| Compound | Theory | Remark | RI at 633 nm |
|---|---|---|---|
| amorphous H32N31B22Si15 at 1.967 g/cm³ | r²SCAN with HSE06's shift | a learned potential made the glass; this method failed a lab check: refractive index | 1.888 |